| Formula | Space group | Case | Theory | WF [eV] |
|---|---|---|---|---|
| NbTiN2(1 0 0) | P4/mmm, #123 | - | r²SCAN+rVV10 | 2.95 |
| LaTi7Ta8C16 | P-1 | (301) surface | PBEsol | 3.49 |
| 1T-NbTe2 | P-3m1 | (0001) surface | r²SCAN+D4 | 4.73 |
| Hf4O | P2/m | (11-1) surface | r²SCAN+rVV10 | 3.91 |
| Co3ScSi2(30-31) | P6/mmm, #191 | non-spin-polarized | r²SCAN | 4.32 |
| W5N6(11-21) | P63/mcm, #193 | - | r²SCAN | 4.72 |
| Ni3Si4(1 0 0) | Pnma, #62 | non-spin-polarized | r²SCAN | 4.31 |
| Ru2B3(10-12) | P63/mmc, #194 | - | r²SCAN | 4.87 |
| Al2Fe3Ge(1 1 2) | C2/m, #12 | - | r²SCAN+rVV10 | 4.54 |
| CdRh2Fe(1 0 3) | P4/mmm, #123 | - | r²SCAN | 4.36 |
| Ir2Ge3(0001) | P63/mmc, #194 | - | r²SCAN | 4.51 |
| Ta3Re | Fm-3m | (210) surface | r²SCAN | 4.15 |
| Rh3BiH | Pm-3m | (111) surface | r²SCAN | 4.59 |
| KPd2 | Fd-3m | (311) surface | r²SCAN | 3.20 |
| NiTbGe2(1 1 0) | Cmcm, #63 | non-spin-polarized | PBEsol | 3.47 |
| L21 InTiCu2(3 3 1) | - | - | r²SCAN | 4.59 |
| Cd2Ag3Ba(20-21) | P6/mmm, #191 | - | r²SCAN | 3.17 |
| CrNi2Se4(0 1 1) | Imma, #74 | - | r²SCAN | 5.72 |
| L12 Al3Y(2 2 1) | - | - | r²SCAN | 3.83 |
| YNbN2 | P63/mmc | (10-10) surface | r²SCAN | 2.86 |
| Ga4Co3Fe(1 1 0) | P4/mmm, #123 | - | r²SCAN | 4.81 |
| YRuAl | Pnma | (112) surface | r²SCAN+rVV10 | 3.80 |
| In9Mg2Sr3(0 1 3) | Immm, #71 | - | r²SCAN | 2.97 |
| TaRuSr2O6(3 1 -1) | C2/m, #12 | - | r²SCAN | 4.23 |